DFT results

* 4H-silicon carbide, Mo interstitial defect, 4H polytype, charge +3, spin 3/2, about C3v symmetry, nucleus: Si with 4 C at 1.88 to 1.91 Å, 3.69 Å from the atom with the most spin, mean of 3 alike: r2SCAN on HSE06 geometries (remark: the ground state is unsure; the isotropic part lacks core polarization) isotropic ²⁹Si hyperfine coupling a -3.20 MHz, axial ²⁹Si hyperfine coupling b (A∥ = a + 2b) -0.61 MHz
* second intermediate in the aqueous oxidation of the Si-H bond of SiF3-H by H2O2 with F⁻, 3 further explicit waters, etchant at 1 mol/L, its parts already together, multistep oxidation; at this point: adduct: B3LYP-D4/C-PCM Si-H distance (bond to the leaving group) 1.484 Å